Simulation summary

Ni₂P [P6̄2m, #189] / r2SCAN+rVV10 / enthalpy of formation -0.51 eV/atom; vs expt.: formation enthalpy -44 kcal/mol (298 K)
La2PdAg2Bi4 [Amm2] / r2SCAN+rVV10 / enthalpy of formation -0.64 eV/atom
YTaF8 [P21/c] / r2SCAN+rVV10 / enthalpy of formation -3.94 eV/atom
AlC [P6₃/mmc, #194] / r2SCAN+rVV10 / enthalpy of formation -0.13 eV/atom